Calculated properties

We ran MACE-MPA-0 (machine-learned potential) on the (001) face of anosovite-type Ta₃N₅ (10.2-Å-thick slab) and found that its surface energy γ is 1.72 J/m2. We ran DFT (PBE) on the (112̄0) face of rhombohedral RuCuAl₄ [#166] (4.0-Å-thick slab) (remark: doubtful: it includes the strain energy of another functional's geometry) and found that its surface energy γ is 1.50 J/m2. When the (101̄0) face of hexagonal FeBC [#186] (9.4-Å-thick slab) is calculated with DFT-LDA (remark: doubtful: it includes the strain energy of another functional's geometry), the surface energy γ is 2.53 J/m2. We ran r2SCAN meta-GGA on the (100) surface of MnP-type IrSi [Pnma] (8.4 Å film) (remark: doubtful: it includes the strain energy of another functional's geometry) and found that its surface energy γ is 2.73 J/m2. We ran MACE-MPA-0 (machine-learned potential) on the (112̄0) face of hexagonal TiSiC₂ [#186] (8.0-Å-thick slab) and found that its surface energy γ is 1.83 J/m2. We ran DFT (PBEsol) on the (100) surface of Hf2PbSi [Pmn21] (7.9 Å film) (remark: doubtful: it includes the strain energy of another functional's geometry) and found that its surface energy γ is 1.46 J/m2. We ran PET-MAD-S 1.6 (machine-learned potential) on the (110) surface of GaTaO4 [I41/amd] (6.8 Å film) and found that its surface energy γ is 1.21 J/m2. We ran MACE-MPA-0 (machine-learned potential) on the (101̄0) face of hexagonal LaScO₃ [#194] (9.7-Å-thick slab) and found that its surface energy γ is 0.67 J/m2. When the (11-20) surface of ZnSiN2 [P3m1] (6.1 Å film) is calculated with PBEsol+D3(BJ) (remark: doubtful: it includes the strain energy of another functional's geometry), the surface energy γ is 1.64 J/m2. When the (112̄0) face of rhombohedral ScTe₂Sb₃Se [#160] (10.4-Å-thick slab) is calculated with r²SCAN+D3(BJ)-ATM (remark: doubtful: it includes the strain energy of another functional's geometry), the surface energy γ is 0.29 J/m2. When the (100) surface of Pb6S5Se [C2/m] (19.2 Å film) is calculated with RPBE (remark: doubtful: it includes the strain energy of another functional's geometry), the surface energy γ is 0.24 J/m2. We ran DFT (PBE) on the (112̄0) face of rhombohedral BiAlO₃ (8.1-Å-thick slab) and found that its surface energy γ is 0.96 J/m2. We ran DFT (PBEsol) on the (111) surface of MgZr3 [Pm-3m] (5.1 Å film) and found that its surface energy γ is 1.57 J/m2. When the (112̄0) face of trigonal ordered Cd₀.₅Zn₀.₅Te [#156] (6.8-Å-thick slab) is calculated with PBE+D4, the surface energy γ is 0.34 J/m2. We ran MACE-MPA-0 (machine-learned potential) on the (101̄0) face of hexagonal CsCaBr₃ [#194] (20.0-Å-thick slab) and found that its surface energy γ is 0.08 J/m2. We ran DFT (PBE) on the (010) face of monoclinic CoAs₂ [#14] (11.6-Å-thick slab) (remark: doubtful: it includes the strain energy of another functional's geometry) and found that its surface energy γ is 1.24 J/m2. When the (112̄0) face of rhombohedral HfTaC₂ [#166] (9.6-Å-thick slab) is calculated with r2SCAN meta-GGA, the surface energy γ is 3.72 J/m2. We ran r2SCAN meta-GGA on the (110) face of L21 TiAlRu₂ (4.3-Å-thick slab) (remark: doubtful: it includes the strain energy of another functional's geometry) and found that its surface energy γ is 2.56 J/m2. When the (100) face of monoclinic ordered GaP₀.₅As₀.₅ [#12] (13.1-Å-thick slab) is calculated with DFT (PBE), the surface energy γ is 0.91 J/m2. When the (010) face of monoclinic ordered Hf₀.₅Zr₀.₅O₂ [#11] (3.6-Å-thick slab) is calculated with DFT (PBE) (remark: doubtful: it includes the strain energy of another functional's geometry), the surface energy γ is 0.80 J/m2. When the (010) face of monoclinic Bi₄PO₄Cl [#12] (7.7-Å-thick slab) is calculated with DFT (PBEsol), the surface energy γ is 0.60 J/m2. We ran SevenNet-l3i5 (machine-learned potential) on the (010) surface of Cd3SeTe2 [Imm2] (6.7 Å film) and found that its surface energy γ is 0.21 J/m2. When the (100) face of orthorhombic ordered Hf₀.₂₅Zr₀.₇₅N [#44] (7.9-Å-thick slab) is calculated with DFT (PBEsol), the surface energy γ is 2.81 J/m2. When the (110) face of tetragonal FeCoNiAl [#99] (8.1-Å-thick slab) is calculated with DFT (PBE) (remark: doubtful: it includes the strain energy of another functional's geometry), the surface energy γ is 1.68 J/m2. When the (110) face of cubic AgSe [#216] (6.2-Å-thick slab) is calculated with DFT (PBE) (remark: doubtful: it includes the strain energy of another functional's geometry), the surface energy γ is 0.29 J/m2. We ran DFT (PBEsol) on the (001) face of MoPt2-type VPt₂ (12.6-Å-thick slab) (remark: doubtful: it includes the strain energy of another functional's geometry) and found that its surface energy γ is 2.68 J/m2. We ran vdW-DF-cx on the (0001) face of hexagonal LaAu₃ [#194] (7.1-Å-thick slab) (remark: doubtful: it includes the strain energy of another functional's geometry) and found that its surface energy γ is 1.44 J/m2. We ran MACE-MPA-0 (machine-learned potential) on the (001) face of monoclinic ZnSnO₃ [#12] (23.0-Å-thick slab) and found that its surface energy γ is 0.84 J/m2. When the (112̄0) face of trigonal ordered Mg₀.₅Zn₀.₅O [#156] (8.2-Å-thick slab) is calculated with DFT (PBEsol), the surface energy γ is 1.24 J/m2. When the (101) face of tetragonal Bi₂O₂Se [#139] (3.7-Å-thick slab) is calculated with DFT-LDA, the surface energy γ is 0.54 J/m2. When the (001) face of cubic ReSTe [#216] (15.0-Å-thick slab) is calculated with SevenNet-0 (machine-learned potential), the surface energy γ is 0.25 J/m2. We ran DFT (PBEsol) on the (11-20) surface of LiInS2 [R3m] (7.5 Å film) and found that its surface energy γ is 0.38 J/m2.